DFT results

tetragonal AgZn2AlSe4 (silver zinc aluminum selenide) in No. 121, p-type carriers by HSE06 + spin-orbit coupling -> S at carrier concentration 1e+18 cm⁻³ and T = 900 K 723 μV/K, S at carrier concentration 1e+19 cm⁻³ and T = 900 K 525 μV/K, S at carrier concentration 1e+20 cm⁻³ and T = 900 K 331 μV/K, S at carrier concentration 1e+21 cm⁻³ and T = 900 K 163 μV/K
orthorhombic mercury(I) tellurite (Hg2TeO3) in No. 28, p-type carriers by r2SCAN + spin-orbit coupling -> S at carrier concentration 1e+18 cm⁻³ and T = 900 K 648 μV/K, S at carrier concentration 1e+19 cm⁻³ and T = 900 K 451 μV/K, S at carrier concentration 1e+20 cm⁻³ and T = 900 K 257 μV/K, S at carrier concentration 1e+21 cm⁻³ and T = 900 K 97 μV/K
tetragonal Ba3Tb2O5Cl2 in No. 139, p-type carriers by r2SCAN + spin-orbit coupling -> S at carrier concentration 1e+18 cm⁻³ and T = 900 K 746 μV/K, S at carrier concentration 1e+19 cm⁻³ and T = 900 K 548 μV/K, S at carrier concentration 1e+20 cm⁻³ and T = 900 K 353 μV/K, S at carrier concentration 1e+21 cm⁻³ and T = 900 K 183 μV/K
cubic CdPd3O4 (cadmium palladium oxide) in No. 223, electrons in the conduction band by r2SCAN + spin-orbit coupling (remark: The undoped crystal's own electrons and holes change the coefficient by 10 μV/K or more up to 10²¹ per cm³ at 300 K, up to 10²¹ at 600 K and up to 10²¹ at 900 K, and the second set's often at heavier doping and lower temperature too. Those values, of which some even have their sign reversed, hang on the overlap, and on giving electrons and holes the same relaxation time. r2SCAN can close a real gap) -> S at carrier concentration 1e+18 cm⁻³ and T = 900 K 24 μV/K, S at carrier concentration 1e+19 cm⁻³ and T = 900 K 24 μV/K, S at carrier concentration 1e+20 cm⁻³ and T = 900 K 17 μV/K, S at carrier concentration 1e+21 cm⁻³ and T = 900 K -40 μV/K
tetragonal Ba3SiS5 in No. 140, electrons in the conduction band by HSE06 + spin-orbit coupling -> S at carrier concentration 1e+18 cm⁻³ and T = 900 K -696 μV/K, S at carrier concentration 1e+19 cm⁻³ and T = 900 K -498 μV/K, S at carrier concentration 1e+20 cm⁻³ and T = 900 K -303 μV/K, S at carrier concentration 1e+21 cm⁻³ and T = 900 K -124 μV/K
Ba2WS5 in I4mm, electrons by r2SCAN + spin-orbit coupling (remark: The undoped crystal's own electrons and holes change the coefficient by 10 μV/K or more up to 10¹⁸ per cm³ at 600 K and up to 10¹⁹ at 900 K, and the second set's often at heavier doping and lower temperature too. Those values hang on the gap, and on giving electrons and holes the same relaxation time. r2SCAN usually makes a gap too narrow. HSE06 gives these bands a gap of 1.20 eV) -> S at carrier concentration 1e+18 cm⁻³ and T = 900 K -91 μV/K, S at carrier concentration 1e+19 cm⁻³ and T = 900 K -391 μV/K, S at carrier concentration 1e+20 cm⁻³ and T = 900 K -261 μV/K, S at carrier concentration 1e+21 cm⁻³ and T = 900 K -100 μV/K
orthorhombic CN in No. 58, p-type carriers by r2SCAN + spin-orbit coupling -> S at carrier concentration 1e+18 cm⁻³ and T = 900 K 590 μV/K, S at carrier concentration 1e+19 cm⁻³ and T = 900 K 393 μV/K, S at carrier concentration 1e+20 cm⁻³ and T = 900 K 203 μV/K, S at carrier concentration 1e+21 cm⁻³ and T = 900 K 68 μV/K
monoclinic aluminum niobate, electrons in the conduction band by r2SCAN + spin-orbit coupling -> S at carrier concentration 1e+18 cm⁻³ and T = 900 K -754 μV/K, S at carrier concentration 1e+19 cm⁻³ and T = 900 K -556 μV/K, S at carrier concentration 1e+20 cm⁻³ and T = 900 K -358 μV/K, S at carrier concentration 1e+21 cm⁻³ and T = 900 K -170 μV/K
triclinic Ba3SrSi8O8N8 in No. 1, electrons in the conduction band by HSE06 + spin-orbit coupling -> S at carrier concentration 1e+18 cm⁻³ and T = 900 K -616 μV/K, S at carrier concentration 1e+19 cm⁻³ and T = 900 K -418 μV/K, S at carrier concentration 1e+20 cm⁻³ and T = 900 K -220 μV/K, S at carrier concentration 1e+21 cm⁻³ and T = 900 K -66 μV/K
orthorhombic dicesium disulfide (Cs2S2) in No. 71, p-type carriers by r2SCAN + spin-orbit coupling -> S at carrier concentration 1e+18 cm⁻³ and T = 900 K 719 μV/K, S at carrier concentration 1e+19 cm⁻³ and T = 900 K 521 μV/K, S at carrier concentration 1e+20 cm⁻³ and T = 900 K 325 μV/K, S at carrier concentration 1e+21 cm⁻³ and T = 900 K 149 μV/K
trigonal terbium oxysulfide (Tb2O2S) in No. 164, p-type carriers by HSE06 -> S at carrier concentration 1e+18 cm⁻³ and T = 900 K 728 μV/K, S at carrier concentration 1e+19 cm⁻³ and T = 900 K 530 μV/K, S at carrier concentration 1e+20 cm⁻³ and T = 900 K 332 μV/K, S at carrier concentration 1e+21 cm⁻³ and T = 900 K 141 μV/K
Ca3Al2N4 in C2/c, holes by HSE06 + spin-orbit coupling -> S at carrier concentration 1e+18 cm⁻³ and T = 900 K 734 μV/K, S at carrier concentration 1e+19 cm⁻³ and T = 900 K 536 μV/K, S at carrier concentration 1e+20 cm⁻³ and T = 900 K 341 μV/K, S at carrier concentration 1e+21 cm⁻³ and T = 900 K 164 μV/K